In located at the Σ5 (001) twist grain boundary of fcc Rh, solute concentration at the boundary of 1 atom/0.72 nm² by r2SCAN (remark: not checked against measurements) → segregation energy to the free surface, referenced to a substitutional solute in bulk Rh, most favourable site on either fracture surface (negative favours segregation) -1.45 eV